According to rVV10, alpha-GeSe [Pnma] (-1% biaxial strain in the (001) plane) has an energy relative to the unstrained cell of 0.594 meV/atom and a mean in-plane stress, positive in tension of -0.385 GPa. At the vdW-DF3-opt1 level, P8SeS3 [P1] (remark: doubtful: it includes the strain energy of another functional's geometry) shows an energy of mixing from P2Se and P2S in the C2/m structure of 0.410 meV/atom. At the LDA level, rhombohedral BiAlSe3 [R3m, #160] (remark: without LO-TO splitting) shows a top optical phonon of 322 cm-1. At the HSE06 level, rhombohedral Ta5W2 [R-3m, #166] shows a density of states within about 0.2 eV of the Fermi level of 0.692 states/eV per atom.